DFT results

Compound  Space group  Case  experimental value  Method  Remark  Result
orthorhombic Rb2PdF2Cl2  Pmm2  -  -  PBEsol  -  G_VRH 9.09 GPa; Young's modulus (Voigt–Reuss–Hill average) 22.96 GPa; Poisson's ratio (Hill) 0.262; longitudinal acoustic velocity (polycrystalline average) 2.790 km/s; S-wave velocity of the polycrystalline material 1.583 km/s
CdHg3ZnSe5  Imm2  at 2 GPa  -  Stillinger-Weber (force field)  without LO-TO splitting  highest-frequency Γ mode without LO–TO splitting 311 cm-1
trigonal Mg3ZnO4 (magnesium zinc oxide)  P3m1  -2% uniaxial strain parallel to [0001]  -  rigid-ion Morse (force field)  -  atomic volume 12 Å^3/atom
SrTa2O6  P4/mmm  -  SrTa2O6 (phase not stated): band gap 4.4 eV (powder)  HSE06  -  calculated energy band gap 3.5 eV